Calculated properties

Crystal	Space group	System	Method	Remark	Result
Cs2RbAgF4	Immm	-	LDA (VWN)	doubtful: it includes the strain energy of another functional's geometry	energy of mixing from Cs3AgF4 and Rb3AgF4 in the Immm structure 16.46 meV/atom
rhombohedral ordered AlP0.25As0.75	R3m, #160	-	HSE06	-	computed smallest direct gap 2.924 eV
Sc2InAlN4	C2/m	-1.6% uniaxial strain along [100]	PBEsol	-	volume 10.7 Å³/atom
tetragonal SrCdBiF	P4/nmm, #129	+2% [110] uniaxial strain	r2SCAN	-	volume 24.7 Å³/atom
trigonal Mg4CdZnO6	P-3m1, #164	-0.8% [0001] uniaxial strain	r2SCAN	-	volume 9.9 Å³/atom
rhombohedral ordered Mg0.25Hg0.75Se0.25Te0.75	R3m, #160	under biaxial strain of +1.6% in the (0001) plane	HSE06	-	computed smallest direct gap 0.246 eV; energy relative to the unstrained cell 3.949 meV/atom; mean in-plane stress, positive in tension 1.175 GPa
SrHfF6	Fm-3m	-	LDA	-	computed smallest direct gap 7.054 eV
monoclinic Bi2TlO4F	C2/m, #12	-	PBEsol	-	volume 14.5 Å³/atom